| Formula | Symmetry | Method | Formation energy per atom [eV per atom] |
|---|---|---|---|
| Ta2Pd3Ag | No. 99 | r2SCAN | -0.2 |